DFT results

Within PET-MAD-S 1.6 (machine-learned potential), the (1 1 0) face of Rb2CaBr4 [C2/m] (thickness t = 8.2 Å) is found to have a γ_surf of 0.22 J m-2. Within r²SCAN, the (11-20) face of CdHgZn3Te5 [R3m] (thickness t = 4.4 Å) is found to have an electron affinity (EA) of 3.29 eV. A neutral Cl vacancy (4-fold site) in Cs2AgCl7 [C2/m] (30-atom cell) was studied in rev-vdW-DF2, where its net spin magnetization integrated over the cell equals 0.991 Bohr magnetons and its maximum spin magnetic moment on a single atom equals 0.125 Bohr magnetons. Within PBEsol+DMFT, the (11-20) face of KLiMnCl6 [P312] (thickness t = 6.2 Å) is found to have a largest long-lived d-shell local moment in the paramagnetic state of 4.027 Bohr magnetons and a max. d-shell μ_inst of 4.129 Bohr magnetons.